bare WC(0001), ending in W versus amorphous SiO2 with 4.1 OH per nm², initial uptake of bis(cyclopentadienyl)ruthenium with no inhibitor, precursor supplied at 10 Pa; transition-state theory on rev-vdW-DF2//r2SCAN+rVV10 (no better than guessing on published processes) (remark: this method missed its lab check on sticking probabilities; first steps on ideal surfaces, not a film's selectivity; one patch of a glass that a learned potential made; the slab has a lower form; this approach missed its lab check on selectivity; uptake on WC(0001) may be too high); log₁₀ of the uptake-rate ratio of WC(0001) to SiO2 at 150 °C 18.1; log₁₀ of the uptake-rate ratio of WC(0001) to SiO2 at 250 °C 14.6; log₁₀ of the uptake-rate ratio of WC(0001) to SiO2 at 350 °C 12.2